At the HSE06 hybrid DFT level, Zn on Si's site in 4H-SiC in P63mc (on the 2b site with 4 C neighbours at a mean 1.89 Å) shows a dNN(Zn–C) at q = -2 of 2.04 angstrom and a Zn displacement from the ideal lattice site, charge state -2 of 0.01 angstrom.